[r2SCAN] Ag2TiTeO6 in R3: C11 = 204 GPa, C12 = 121 GPa, C13 = 70.6 GPa, C33 = 123 GPa, C44 = 0.7 GPa, C14 = 4.4 GPa
[r2SCAN+rVV10] tetragonal LaSSb in P4/nmm, tetragonal: dNN(La–S) = 2.91 Å, distance between nearest antimony atoms = 2.95 Å
[r2SCAN] rhombohedral InO8Rb4Y3 in R-3m, rhombohedral: dNN(In–O) = 2.28 Å, dNN(Y–O) = 2.29 Å, dNN(Rb–O) = 2.88 Å
[r2SCAN+U] orthorhombic Mg11Mn2O13 in Immm, orthorhombic: effective mass of holes in the b direction = 1.1 m_0, hole effective mass along [100] = 4.9 m_0
[r2SCAN+rVV10] tetragonal AgBi2Ca in P4/mmm, tetragonal: cell volume per atom = 26.4 A^3/atom
[r2SCAN] Nb4MoSi3 in I4/mcm: Nb-4d N(EF) per eV per Nb atom = 0.80, Mo-4d N(EF) per eV per Mo atom = 0.89, Si-3p N(EF) per eV per Si atom = 0.15
[r2SCAN] W2Cr in Cmcm: volume-normalized absorption cross section of a small nanosphere in water (400–700 nm) = 9.7 μm²/μm³, volume-normalized absorption cross section of a small nanosphere in water (700–1350 nm) = 4.1 μm²/μm³
[r2SCAN] orthorhombic AgAl2Zn5 in Pbam, orthorhombic: imaginary part of the interband dielectric function at 0.5 eV = 116, imaginary part of the interband dielectric function at 0.75 eV = 56, imaginary part of the interband dielectric function at 1 eV = 38, imaginary part of the interband dielectric function at 1.25 eV = 24, imaginary part of the interband dielectric function at 1.5 eV = 15, imaginary part of the interband dielectric function at 2 eV = 7.1
[r2SCAN+rVV10] Tl2TbDySe4 in P2/m: dNN(Dy–Se) = 2.86 Å, dNN(Tb–Se) = 2.87 Å, dNN(Tl–Se) = 3.28 Å
[r2SCAN+rVV10] trigonal HgI6NpSr in P312, trigonal: calculated minimum vertical gap between the valence and conduction bands = 0.37 eV, calculated band gap in the presence of spin-orbit coupling = 0.16 eV
[r2SCAN] Fr2RbNbF6 in Fm-3m: E above hull = 16 meV atom⁻¹, ρ = 5.66 g/cm^3, spin-orbit-corrected formation energy per atom = -3.020 eV atom⁻¹
[r2SCAN] monoclinic B5H2LiO9 in P21/c, monoclinic: C46 = 4.9 GPa